Simulation summary

AlTaO4 (space group C2/m), (010) surface by r2SCAN+rVV10 -> surface energy 1.3 J/m2
L21 MnCo2Ge, (210) facet by r2SCAN meta-GGA -> surface energy 2.2 J/m2
NiWB (space group Pnma), (013) facet, no spin by DFT (PBEsol) -> surface energy 3.5 J/m2
Al3Ga5PdO14 (space group R3), (10-14) facet by r2SCAN meta-GGA (remark: may be polar) -> surface energy 1.4 J/m2
ZrInAgF8 (space group P-1), (1-10) facet by r2SCAN meta-GGA -> surface energy 0.4 J/m2
Mg6Ca15Sb4As2S12 (space group C2/m), (010) facet by r2SCAN+rVV10 -> surface energy 0.8 J/m2
Sr2Ca3CdO6 (space group Fddd), (103) surface by r2SCAN meta-GGA -> surface energy 0.7 J/m2
Al3O5H (space group C2), (10-1) facet by r2SCAN meta-GGA -> surface energy 1.7 J/m2
mercury indium sulfide (HgIn2S4) (space group Fd-3m), (210) facet by r2SCAN+rVV10 -> surface energy 0.7 J/m2
ordered MgTe0.2Se0.8 (space group R3m), (01-12) facet by r2SCAN+rVV10 -> surface energy 0.7 J/m2
Ru3Tm2Ge5 (space group Ibam), (101) facet by r2SCAN meta-GGA -> surface energy 1.3 J/m2
HfTe (space group I4_1md), (211) facet by r2SCAN+rVV10 -> surface energy 1.3 J/m2
Ni20Sn3B6 (space group Fm-3m), (111) surface, no spin by r2SCAN meta-GGA -> surface energy 1.8 J/m2
Ca2FeTaO6 (space group P21/c), (112) surface by r2SCAN+U -> surface energy 1.4 J/m2
SnIn2Ir2 (space group Pcca), (012) facet by r2SCAN meta-GGA -> surface energy 1.2 J/m2
Cu2Sr5O8 (space group I4/mmm), (112) facet by r2SCAN+U -> surface energy 1.1 J/m2